Calculated properties

* GaN, substitutional Gd impurity at the Ga site, neutral point defects, number density 1·10²⁰ cm⁻³: r2SCAN + T-matrix and Boltzmann transport (remark: this method missed its lab check) phonon thermal conductivity normal to the c-axis at 300 K 97.5 W m⁻¹ K⁻¹, lattice thermal conductivity along the c axis at 300 K 95.1 W m⁻¹ K⁻¹
* 3C-SiC in F-43m, Ru on Si's site, neutral, 1e20 defects/cm³: PBEsol (partly with r2SCAN force constants) + T-matrix and Boltzmann transport (remark: the same calculation in r2SCAN missed its lab check; may not be converged in the phonon mesh; from a small supercell, whose images affect the defect strongly) LTC at 300 K with the defect modelled solely by its mass difference ΔM 208 W m⁻¹ K⁻¹, lattice thermal conductivity at 300 K with defect scattering from force-constant changes only 324 W m⁻¹ K⁻¹
* Ge, Au interstitial, charge state +1, free-carrier scattering neglected: r2SCAN + T-matrix and Boltzmann transport (remark: this method missed its lab check on dopants that give free carriers; rough, as it's largely extrapolated to long waves; rough, as an atom is too loosely held to be harmonic) lattice part of the thermal conductivity at 300 K with 1 × 10²¹ defects per cm³ 8.71 W m⁻¹ K⁻¹
* ZnO, substitutional Si impurity at the Zn site, charge state +2, free-carrier scattering neglected, defect concentration 1 × 10²⁰ cm⁻³, directionally averaged: HSE06 (partly with r2SCAN force constants) + T-matrix and Boltzmann transport (remark: the same calculation in r2SCAN missed its lab check on dopants that give free carriers) LTC at 300 K with the defect modelled solely by its mass difference ΔM 50.3 W m⁻¹ K⁻¹